[RPBE//r2SCAN+rVV10] Si(100)-(2×1), with one H on each dimer atom, after replacing 3.4 H per nm² by Br, reaction H(surface) + 1/2 Br2(g) → Br(surface) + 1/2 H2(g), 1.18 nm² cell (remark: r2SCAN+rVV10 missed its lab check on metals): average ΔE of reaction over the coverage range from zero to the present coverage = -1.16 eV
[transition-state theory on ωB97M-V//r2SCAN+rVV10] a-SiO2 slab with 4.1 surface OH per nm², reaction O-H* + HfCp2Me2 → O-Hf(C5H5)2Me* + CH4 (HfCp2Me2 = bis(cyclopentadienyl)dimethylhafnium), 1.45 nm² cell, gas at 10 Pa (remark: not checked against measurements; one patch of a glass that a learned potential made; the slab has a lower form): E_a for desorption of the gaseous product (Arrhenius, 250 °C) = 0.07 eV, log10 of the first-order rate constant for desorption of the gaseous product in s⁻¹ at 250 °C = 11.9